A Ga atom (bonded to 5 O; 3.91 Å from the defect) at an O vacancy (charge 0; the missing O was bonded to 2 In, 1 Ga and 1 Zn; nearest metals In at 2.0 Å, In at 2.1 Å, Ga at 2.4 Å, Zn at 2.4 Å and In at 3.2 Å) in InGaZnO4 in the amorphous state was studied in LAK on r2SCAN geometries (remark: such values missed their lab check; a learned potential made the glass), where its ⁷¹Ga quadrupolar coupling constant C_Q equals 10.6 MHz.